Ti-Ni-Zn compound TiNi6Zn (P4/mmm), Cu substitutional on Ni (CuNi) (site 2 of 2), site fraction 1/24
functional: PET-OMat-S (machine-learned potential)
substitutional energy: 0.10 eV

Au-Ag-Sn compound Au3Ag2Sn2 (C2/m)
functional: HSE
theoretical bandgap: 0.00 eV

lanthanum cobalt palladium antimonide LaCoPdSb2 (P4/nmm), (110) surface, 4.5-Å-thick slab
functional: vdW-DF2
E_vac − EF: 3.74 eV

Co-Ni-Cu compound CoNi5Cu4 (P4/mmm)
functional: r²SCAN
enthalpy of formation: 0.05 eV atom⁻¹

scandium hafnium zirconium nitride Sc4Hf3ZrN8 (R-3m)
functional: SOGGA
density of states within about 0.4 eV of the Fermi energy: 0.227 states/eV per atom

InAl7P2As6 (Pm), Pb substitutional on Al (PbAl) (site 6 of 7), site fraction 1/14
functional: HSE
remark: doubtful: it includes the strain energy of another functional's geometry
substitutional energy: 2.45 eV

ordered Mg0.75Zn0.25Cu2 (Cm), Li substitutional on Cu (LiCu) (site 3 of 4), site fraction 1/24
functional: LDA
density of states within about 0.4 eV of the Fermi energy: 0.359 states/eV per atom

barium copper oxide BaCu2O2 (I41/amd), P substitutional on O (PO), site fraction 1/12
functional: BEEF-vdW
total magnetization of the cell: 1.003 μ_B
largest atomic spin magnetic moment: 0.200 μ_B

Pt5InBi (P4/mmm)
functional: HSE
density of states within about 0.4 eV of the Fermi energy: 0.254 states/eV per atom

antifluorite Li2S(110) surface (Fm-3m), 4.0-Å-thick slab
functional: HSE06@PBE
electron affinity (EA): 1.62 eV

Ba3Ge4 (Immm), (010) surface, 12.4 Å film
functional: r²SCAN
density of states within about 0.2 eV of the Fermi energy: 0.446 states/eV per atom

potassium lutetium oxide KLuO2 (R-3m), (11-20) surface, 5.0-Å-thick slab
functional: GGA-PBEsol
theoretical minimum vertical band gap: 1.592 eV

gadolinium zirconium oxide Gd2ZrO5 (Cmcm), (001) surface, 5.4-Å-thick slab
functional: r²SCAN+SOC
largest atomic spin magnetic moment: 6.723 μ_B
largest magnitude of the atomic orbital moment μL: 0.005 μ_B

HfZrCSb(11-20) surface (P-3m1), 6.8-Å-thick slab
functional: HSE
remark: doubtful: it includes the strain energy of another functional's geometry
E_surf: 1.81 J/m2

H4MnSOCl2 (C2)
functional: r²SCAN+D3(BJ)
remark: doubtful: the cell and its end members may not have kept one structure
formation energy referenced to the C2/m phases of H4MnO2Cl2 and H4MnS2Cl2: 17.14 meV atom⁻¹

Sr-Mg-Pd-Sn compound SrMgPd4Sn2 (R-3m), (11-20) surface, 4.5-Å-thick slab
functional: HSE12s
theoretical bandgap: 0.00 eV